We ran DFT-PBE on gamma-copper monobromide (biaxially strained by +2% in the (111) plane) (remark: doubtful) and found that its strain perpendicular to the (111) plane is -1.834 %. We ran DFT-PBEsol on Co2Ta in Fd-3m (biaxially strained by -1% in the (111) plane) (remark: doubtful) and found that its strain perpendicular to the (111) plane is 0.730 %.